Simulation summary

Within hybrid DFT (HSE06), monoclinic Ba2ZnF7 in #15 is found to have a max. abs. magnetic moment per Zn atom (within atomic spheres) of 0.20 μ_B and a max. abs. magnetic moment per F atom (within atomic spheres) of 0.15 μ_B. Within DFT (r2SCAN), orthorhombic TbWC2 in #62 is found to have a mean interband ε″ (800–2500 nm) of 26.